Calculated properties

| Compound | Case | Method | Remark | Dissociation energy D_0 [eV] |
|---|---|---|---|---|
| gas-phase dissociation SiH2Ph⁻ → SiHPh + H⁻ | - | ωB97M-V//ωB97X-D3(BJ) | not checked against measurements | 3.44 |
| gas-phase dissociation MgCl(NEt2)⁻ → MgCl⁻ + NEt2 | - | ωB97M-V//ωB97X-D3(BJ) | not checked against measurements | 1.87 |
| breakup of the free negative ion WCl6⁻ into WCl5⁻ and Cl fragments | - | ωB97M-V//ωB97X-D3(BJ) | not checked against measurements | 2.72 |
| cleavage of the free B(SiH3) cation into B⁺ and a neutral SiH3 fragment | - | ωB97M-V//ωB97X-D3(BJ) | not checked against measurements | 2.60 |
| the gas-phase dissociation Hf(NH2)3(NMe2)⁺ → Hf(NH2)2(NMe2) + NH2⁺ | - | ωB97M-V//ωB97X-D3(BJ) | not checked against measurements | 8.52 |
| gas-phase dissociation NHiPr⁻ → MeCH=NH + CH3⁻ | parent molecule: isopropylaminyl radical | ωB97M-V//ωB97X-D3(BJ) | not checked against measurements | 1.34 |
| dissociation of rearranged SeBr4⁺ into SeBr3 and Br⁺ in the gas phase | - | ωB97M-V//ωB97X-D3(BJ) | not checked against measurements | 4.38 |
| gas-phase dissociation SnCp⁺ → Sn + Cp⁺ | - | ωB97M-V//ωB97X-D3(BJ) | not checked against measurements; an atom's spin-orbit lowering may be too small | 5.55 |
| fragmentation of gas-phase C3F6⁺ to CF3⁺ and neutral C2F3 | parent molecule: hexafluoropropene | ωB97M-V//ωB97X-D3(BJ) | not checked against measurements | 3.40 |
| OCH3⁺(g) dissociating from its rearranged geometry to CH3⁺(g) and O(g) | parent molecule: methoxy radical | ωB97M-V//ωB97X-D3(BJ) | not checked against measurements | 6.50 |
| the gas-phase dissociation AlH3(PMe3)⁺ (in loosely held pieces) → AlH2(PMe3) + H⁺ | - | ωB97M-V//ωB97X-D3(BJ) | not checked against measurements | 9.28 |
| gas-phase dissociation SiH3(CH2SiMe3)⁺ → SiH3 + CH2SiMe3⁺ (rearranged) | - | ωB97M-V//ωB97X-D3(BJ) | not checked against measurements | 0.95 |
| the gas-phase dissociation SiMe(OMe)⁻ → SiMe + OCH3⁻ | - | ωB97M-V//ωB97X-D3(BJ) | not checked against measurements; more diffuse functions might bind the anion more; the ion is at best metastable | 3.27 |
| loss of I⁺ from gas-phase ZrI2⁺ leaving neutral ZrI | - | ωB97M-V//ωB97X-D3(BJ) | not checked against measurements; includes a large, rough spin-orbit shift; a ground state's spin is unsure | 7.05 |
| the gas-phase dissociation n-C4F9⁻ → n-C3F7⁻ + CF2 | parent molecule: nonafluorobutyl radical | ωB97M-V//ωB97X-D3(BJ) | not checked against measurements | 2.26 |
| reaction W(CO)3(NH3)⁺(g) → W(CO)3⁺(g) + NH3(g) | - | ωB97M-V//ωB97X-D3(BJ) | not checked against measurements; far from the other functionals | 2.42 |
| the gas-phase dissociation Si(NMe2)2(NEtMe)⁻ → Si(NMe2)(NEtMe) + NMe2⁻ | - | ωB97M-V//ωB97X-D3(BJ) | not checked against measurements | 2.56 |
| gas-phase dissociation SnEt2Cl⁺ → SnEtCl + C2H5⁺ | - | ωB97M-V//ωB97X-D3(BJ) | not checked against measurements | 2.49 |
| the gas-phase dissociation TaH2F3⁻ → TaH2F2 + F⁻ | - | ωB97M-V//ωB97X-D3(BJ) | not checked against measurements | 3.75 |
| gas-phase dissociation Hf(NH2)(NMe2)2⁺ → Hf(NH2)(NMe2)⁺ + NMe2 | - | ωB97M-V//ωB97X-D3(BJ) | not checked against measurements | 4.39 |
| gas-phase dissociation MoCl2(NCMe)2⁻ → MoCl(NCMe)2 + Cl⁻ | NCMe: acetonitrile | ωB97M-V//ωB97X-D3(BJ) | not checked against measurements; far from the other functionals; a ground state's spin is unsure; the ion is at best metastable | 1.19 |
| gas-phase dissociation AlMeI2⁺ → AlMeI⁺ + I | - | ωB97M-V//ωB97X-D3(BJ) | not checked against measurements | 1.02 |
| the gas-phase dissociation TiMe2⁺ → TiMe + CH3⁺ | - | ωB97M-V//ωB97X-D3(BJ) | not checked against measurements | 5.79 |
| loss of Cl⁺ from gas-phase WF3Cl⁺ leaving neutral WF3 | - | ωB97M-V//ωB97X-D3(BJ) | not checked against measurements; a ground state's spin is unsure | 8.25 |